the Bethe-Salpeter equation for an X-ray absorption spectrum (on r2SCAN's bands) gives NaBaBO3 (space group C2/m, #12) a Bethe–Salpeter B 1s photoabsorption cross section at the lowest-energy peak of 7.20 Mb.